non-crystalline Sn₀.₃₉Ga₀.₃In₀.₂₆Si₀.₀₅O₁.₇₂; r2SCAN with HSE06's shift (remark: a learned potential made the glass); calculated Tauc gap: 2.53 eV; refractive index (633 nm): 2.012
non-crystalline Ge–Te–Se (50 at.% Ge, 30 at.% Te and 20 at.% Se); r2SCAN with HSE06's shift (remark: a learned potential made the glass; this method failed a lab check: Tauc gap, between like materials); calculated Tauc gap: 0.446 eV
amorphous Si26Te74 oxide; r2SCAN with HSE06's shift (remark: a learned potential made the glass); calculated Tauc gap: 3.74 eV; refractive index (633 nm): 2.006
non-crystalline Ge₀.₀₇Sb₀.₂₁Te₀.₇₂; r2SCAN with HSE06's shift (remark: a learned potential made the glass; this method failed a lab check: Tauc gap, between like materials); calculated Tauc gap: 0.405 eV